We ran HSE06 on Sr₂SiS₄ (Ama2) and found that its formation energy from the elements is -1.72 eV per atom.